{"compound": "C9H17B10NO", "space_group": "P-1", "method": "r²SCAN+rVV10", "effective hole mass along a direction 20 degrees from the crystallographic b axis [m_0]": 14, "hole effective mass at 28 degrees from the direction perpendicular to the bc plane [m_0]": 33}
{"compound": "CaPbAc2O6", "space_group": "P21/c", "method": "DFT (r2SCAN)", "effective mass of holes at 15° to the ab-plane normal [m_0]": 1.4, "mh* (∥ b) [m_0]": 1.5, "mh* (15° from a) [m_0]": 2.1}
{"compound": "TlAs4O6Br", "space_group": "P6/mmm", "method": "r²SCAN+rVV10", "hole eff. mass (ab plane) [m_0]": 0.84, "mh* (∥ c) [m_0]": 3.3}
{"compound": "orthorhombic Mo2ZrO8", "method": "DFT (r2SCAN)", "mh* (∥ c) [m_0]": 2.3, "mh* (∥ b) [m_0]": 5.0, "hole mass along the a-axis [m_0]": 6.8}
{"compound": "KBaInF6", "space_group": "P-31c", "method": "DFT (r2SCAN)", "hole eff. mass (ab plane) [m_0]": 17, "mh* (∥ c) [m_0]": 5.2}
{"compound": "BaGaON", "space_group": "Pca21", "method": "DFT (r2SCAN)", "hole mass along the a-axis [m_0]": 0.36, "mh* (∥ c) [m_0]": 2.4, "mh* (∥ b) [m_0]": 4.8}
{"compound": "Mg2LiCs3Cl8", "space_group": "P-3m1", "method": "r²SCAN+rVV10", "hole eff. mass (ab plane) [m_0]": 16, "mh* (∥ c) [m_0]": 12}
{"compound": "C11H12ClNO4", "space_group": "P-1", "method": "r²SCAN+rVV10", "mh* (11° from a) [m_0]": 8.9, "effective mass of holes in a direction inclined at 18° to [01−1] [m_0]": 31}
{"compound": "CsK2Na3Br6", "space_group": "C2/m", "method": "r²SCAN+rVV10", "hole band mass in a direction inclined at 2° to [001] [m_0]": 1.1, "mh* (∥ b) [m_0]": 4.0, "hole effective mass at 2 degrees from the direction perpendicular to the bc plane [m_0]": 10}
{"compound": "K6AgF12", "space_group": "R-3", "method": "DFT (r2SCAN)", "hole eff. mass (ab plane) [m_0]": 26, "mh* (∥ c) [m_0]": 45}
{"compound": "AsSeS", "space_group": "C2/m", "method": "r²SCAN+rVV10", "mh* (∥ b) [m_0]": 0.36, "effective mass of holes at 11° to the ab-plane normal [m_0]": 0.45, "mh* (11° from a) [m_0]": 2.8}
{"compound": "CuC3N7H4", "space_group": "P-1", "method": "r²SCAN+rVV10", "effective hole mass along a direction 17 degrees from the crystallographic b axis [m_0]": 1.6, "hole effective mass at 21 degrees from the direction perpendicular to the bc plane [m_0]": 4.8}
{"compound": "RbCs2As", "space_group": "P6_3/mmc", "method": "r²SCAN+rVV10", "hole eff. mass (ab plane) [m_0]": 1.9, "mh* (∥ c) [m_0]": 1.7}
{"compound": "BiSr2CsO5", "space_group": "Immm", "method": "DFT (r2SCAN)", "mh* (∥ b) [m_0]": 1.9, "mh* (∥ c) [m_0]": 6.8, "hole mass along the a-axis [m_0]": 9.9}
{"compound": "InScPbCl6", "space_group": "P312", "method": "r²SCAN+rVV10", "hole eff. mass (ab plane) [m_0]": 1.5, "mh* (∥ c) [m_0]": 6.2}
{"compound": "Hg3S2I2", "space_group": "Imma", "method": "r²SCAN+rVV10", "mh* (∥ c) [m_0]": 2.4, "hole mass along the a-axis [m_0]": 3.7, "mh* (∥ b) [m_0]": 5.7}
{"compound": "Bi2GeSe4", "space_group": "R-3m", "method": "r²SCAN+rVV10", "hole eff. mass (ab plane) [m_0]": 0.26, "mh* (∥ c) [m_0]": 0.63}
{"compound": "Fe4Ba5S11", "space_group": "Pmn2_1", "method": "r²SCAN+rVV10", "mh* (∥ b) [m_0]": 1.1, "hole mass along the a-axis [m_0]": 2.4, "mh* (∥ c) [m_0]": 6.1}
{"compound": "Ag2CdSnS4", "space_group": "Pmn21", "method": "r²SCAN+rVV10", "hole mass along the a-axis [m_0]": 0.34, "mh* (∥ c) [m_0]": 2.0, "mh* (∥ b) [m_0]": 2.8}
{"compound": "FeIn(AsO4)2", "space_group": "I-4m2", "method": "r²SCAN+U", "hole eff. mass (ab plane) [m_0]": 2.9, "mh* (∥ c) [m_0]": 7.8}
{"compound": "IrAcNa2H8", "space_group": "P-3m1", "method": "DFT (r2SCAN)", "hole eff. mass (ab plane) [m_0]": 0.41}
{"compound": "SnGe3O8", "space_group": "Immm", "method": "DFT (r2SCAN)", "mh* (∥ c) [m_0]": 1.3, "mh* (∥ b) [m_0]": 1.3, "hole mass along the a-axis [m_0]": 1.9}
{"compound": "BiInPt2Hf2", "space_group": "I-42d", "method": "DFT (r2SCAN)", "hole eff. mass (ab plane) [m_0]": 0.69, "mh* (∥ c) [m_0]": 0.70}
{"compound": "Al2SeS2", "space_group": "C2/m", "method": "r²SCAN+rVV10", "mh* (∥ b) [m_0]": 0.25, "mh* (∥ c) [m_0]": 3.2, "mh* normal to the bc plane [m_0]": 32}
{"compound": "C39H31NO4S", "space_group": "P1", "method": "r²SCAN+rVV10", "mh* (4° from a) [m_0]": 45}
{"compound": "VBr2Cl", "space_group": "Cmcm", "method": "r²SCAN+U+rVV10", "mh* (∥ b) [m_0]": 4.7, "mh* (∥ c) [m_0]": 5.0, "hole mass along the a-axis [m_0]": 6.3}
{"compound": "Cs2Mo3O12Te", "space_group": "P6_3", "method": "DFT (r2SCAN)", "hole eff. mass (ab plane) [m_0]": 30, "mh* (∥ c) [m_0]": 7.4}
{"compound": "TmK3Si2O7", "space_group": "P6_3/mcm", "method": "DFT (r2SCAN)", "hole eff. mass (ab plane) [m_0]": 1.5, "mh* (∥ c) [m_0]": 9.0}
{"compound": "KHF2", "space_group": "R-3m", "method": "DFT (r2SCAN)", "hole eff. mass (ab plane) [m_0]": 17, "mh* (∥ c) [m_0]": 4.2}
{"compound": "GaSm4SbS9", "space_group": "Aea2", "method": "DFT (r2SCAN)", "hole mass along the a-axis [m_0]": 2.7, "mh* (∥ b) [m_0]": 3.1, "mh* (∥ c) [m_0]": 10}
{"compound": "NpU2Cs3S9", "space_group": "P-3m1", "method": "r²SCAN+rVV10", "hole eff. mass (ab plane) [m_0]": 0.94, "mh* (∥ c) [m_0]": 3.4}
{"compound": "Hg2PdF4", "space_group": "Immm", "method": "r²SCAN+rVV10", "mh* (∥ c) [m_0]": 0.45, "mh* (∥ b) [m_0]": 1.3, "hole mass along the a-axis [m_0]": 7.1}